Within PBEsol, Cl6 Cs2 Ho1 K1 (Fm3̄m) is found to have a magnetic moment of 0.40 μB per atom.
F7 Sr1 V1 Zn1 (C2) was studied in PBE+U, where its magnetic moment equals 0.20 μB per atom.